According to ωB97M-V/C-PCM//B3LYP-D4, the aqueous reaction H3PO4 + H8O7Si5 (SMILES O[Si]12O[SiH2]O[SiH](O[SiH2]O1)O[SiH2]O2) → H11O11PSi5 (SMILES O=P(O)(O)O[Si]1(O)O[SiH2]O[SiH](O[SiH2]O)O[SiH2]O1) (non-ionized species at 1 mol·L⁻¹ in pure water, solvent not modeled explicitly) (remark: checked against only a few measurements) has a ΔG of reaction (25 °C) of 21.1 kJ mol⁻¹.

At the ωB97M-V/SMD//B3LYP-D4 level, the aqueous conversion of Si(OH)(NH2)3 and H3PO4 into NH3 and Si(OH)(NH2)2(OP(O)(OH)2) (non-ionized species at 1 mol·L⁻¹ in pure water, solvent not modeled explicitly) (remark: checked against only a few measurements) shows a ΔG of reaction (25 °C) of -73.8 kJ mol⁻¹ and an electronic energy of reaction of -87.3 kJ mol⁻¹.

At the DLPNO-CCSD(T)/CBS//B3LYP-D4 plus ωB97M-V/SMD solvation level, the aqueous-phase reaction between H2O2 and SiH(SiH3)(OSiH3)2 forming H2O and SiH(OSiH3)3 (non-ionized species at 1 mol·L⁻¹ in pure water, solvent not modeled explicitly) (remark: checked against only a few measurements) shows a ΔG of reaction (25 °C) of -562.0 kJ mol⁻¹.

At the DLPNO-CCSD(T)/CBS//B3LYP-D4 plus ωB97M-V/SMD solvation level, the aqueous-phase reaction between SiF(CH3)2(OSiH3) and HF forming SiF2(CH3)2 and SiH3(OH) (non-ionized species at 1 mol·L⁻¹ in pure water, solvent not modeled explicitly) (remark: checked against only a few measurements; the continuum hydrates HF too weakly) shows a ΔG of reaction (25 °C) of -29.8 kJ mol⁻¹.

At the LC-ωPBE-D3(BJ)/SMD//B3LYP-D4 level, the aqueous reaction H2O + Ti(OH)3(NHTi(OH)3) → Ti(OH)3(NH2) + Ti(OH)4 (undissociated molecules at 1 mol/L in pure water, no explicit solvent) (remark: checked against only a few measurements) shows a ΔG of reaction (25 °C) of -73.9 kJ mol⁻¹.

At the ωB97M-V/SMD//B3LYP-D4 level, the aqueous reaction H2O2 + Y(OH)2(OYCl2(H2O))(H2O) → YCl2(OOH)(H2O) + Y(OH)3(H2O) (undissociated molecules at 1 mol/L in pure water, no explicit solvent) (remark: checked against only a few measurements) shows a ΔG of reaction (25 °C) of 27.7 kJ mol⁻¹ and an electronic energy of reaction of 41.4 kJ mol⁻¹.

According to PBE0-D3(BJ)/SMD//B3LYP-D4, the aqueous reaction H4F2O3Si3 (SMILES F[Si]1(F)O[SiH2]O[SiH2]O1) + H2O → SiF2(OH)(OSiH2OSiH2OH) (non-ionized species at 1 mol·L⁻¹ in pure water, solvent not modeled explicitly) (remark: checked against only a few measurements) has a ΔG of reaction (25 °C) of -0.2 kJ mol⁻¹.

According to ωB97M-V/SMD//B3LYP-D4, the aqueous-phase reaction between HF and Si(NH2)2(OSiH3)(NHSiH3) forming SiH3(NH2) and SiF(NH2)2(OSiH3) (non-ionized species at 1 mol·L⁻¹ in pure water, solvent not modeled explicitly) (remark: checked against only a few measurements; the continuum hydrates HF too weakly) has a ΔG of reaction (25 °C) of -80.5 kJ mol⁻¹ and an electronic energy of reaction of -72.7 kJ mol⁻¹.